| Compound | Symmetry | Case | Theory | Remark | Result | measured |
|---|---|---|---|---|---|---|
| Al2BMn(010) | Cmcm | - | DFT-r2SCAN | - | work function φ 4.58 eV | - |
| ZrSi2-type Ge2Lu(111) | - | - | DFT-r2SCAN | - | work function φ 4.01 eV | - |
| Se3SnSr2 | C2/m | - | r2SCAN+rVV10 | - | G 29 GPa; E 72 GPa | - |
| Al10Mg4Zn7(10-11) | P-3 | - | DFT-r2SCAN | - | work function φ 4.01 eV | - |
| Ca7MnO32TaW7 | P1 | - | r2SCAN+U+rVV10 | - | theoretical density 6.42 g/cc; energy above the convex hull of competing phases 42 meV per atom | - |
| Ga5IrO12Sc2 | P-1 | - | DFT-r2SCAN | - | computed E_gap 1.54 eV | - |
| ordered Mg0.5Hg0.5As2 | F222 | - | G0W0 with spin-orbit coupling | - | computed E_gap 0.93 eV | - |
| Ba2MnO3 | Pnma | - | DFT-r2SCAN | - | theoretical density 5.97 g/cc; energy above the convex hull of competing phases 44 meV per atom; atomization energy per atom 5.15 eV per atom | - |
| InAl2N3 | Cmc21 | - | r2SCAN+rVV10 | - | G 103 GPa; E 261 GPa | - |
| KCr4S8 | R-3m | - | DFT-r2SCAN | - | theoretical density 2.76 g/cc; energy above the convex hull of competing phases 90 meV per atom; atomization energy per atom 3.89 eV per atom; density of states at the Fermi energy 0.47 per eV per atom | - |
| N28Si13TiW7 | R3 | V_{N} (q = 0) center | DFT-r2SCAN | - | vacancy-induced change in total magnetic moment 1 Bohr magnetons | - |
| GdI3 | R-3 | - | an estimate of Ce³⁺'s light (r2SCAN+U ΔSCF and a learned potential's force constants) | - | estimated Ce³⁺ Stokes shift 0.14 eV; estimated spectral width of each of the two luminescence bands of trivalent cerium at 300 K 143 meV | - |
| L11 NiCu | R-3m | (02-21) surface | DFT-r2SCAN | - | work function φ 4.69 eV | - |
| Nb5GaAs2 | I4/mcm | - | DFT-r2SCAN | - | ΔHf -0.61 eV per atom | - |
| ordered W0.5Mo0.5O3 | P-6 | - | DFT-r2SCAN | - | magnetic moment 0.00 μB per atom | - |
| Al2Te3 | P31 | - | DFT-HSE06 | - | ΔHf -0.57 eV per atom | Al2Te3 (phase not stated): formation enthalpy = -78 kcal/mol (298 K, combustion microbomb calorimetry) |
| Mo2Pd | P21/m | - | DFT-PBEsol | - | G 87 GPa; E 236 GPa | - |
| Mn3Co4Al | I4/mmm | - | DFT-r2SCAN | - | compression modulus 202 GPa | - |
| zavaritskite (BiFO) | - | - | DFT-r2SCAN | - | G 33 GPa; E 89 GPa | - |
| AgS2Ta | P63mc | - | r2SCAN+rVV10 | - | G 42 GPa; E 112 GPa | - |
| CsHf4K3Lu4O16 | C2/m | - | DFT-r2SCAN | - | theoretical density 6.28 g/cc; energy above the convex hull of competing phases 89 meV per atom; atomization energy per atom 6.56 eV per atom | - |
| Pt3Sn | P-6m2 | - | DFT-r2SCAN | - | compression modulus 217 GPa | - |
| AlOs4ScTaTi(001) | P4/mmm | - | DFT-r2SCAN | - | surface energy per unit area 3.20 J m⁻² | - |
| MgZn2Be2Te5 | P-4m2 | - | SCAN | - | magnetic moment 0.00 μB per atom | - |
| CoCuInNb | F-43m | - | DFT-r2SCAN | - | compression modulus 156 GPa | - |
| C2ScTi(01-12) | R-3m | - | DFT-r2SCAN | on the ScTi side of (01−12), N next to Sc and Ti, H to Ti, at a higher saddle than the lowest, with the bond at 1.30 Å | ETS for NH3 dissociation in r2SCAN -0.8 eV | - |
| BaO6W2(001) | C2/m | - | r2SCAN+U | - | surface energy per unit area 0.71 J m⁻² | - |
| AcSi2 | P6/mmm | - | r2SCAN+rVV10 | - | area-weighted mean surface energy from the Wulff construction 0.85 J m⁻²; relative area of the most exposed facet family in the Wulff construction 44 %; degree of flatness of the equilibrium particle shape 1; Wulff shape elongation 1.2; sphericity of the equilibrium crystal shape 0.95; E_form (5 nm NP) -0.440 eV per atom | - |
| Cu2O4Th | I41/a | - | r2SCAN+U | - | G 63 GPa; E 169 GPa | - |
| PtRe3Ti5 | P3m1 | - | DFT (LDA) | - | magnetic moment 0.00 μB per atom | - |
| N3Re5Ti | P63mc | - | DFT-r2SCAN | - | ΔHf -0.48 eV per atom | - |
| CsKLa2O12Th2Ti2 | Pmma | - | DFT-r2SCAN | - | relative area of the most exposed facet family in the Wulff construction 86 %; Wulff shape elongation 1 | - |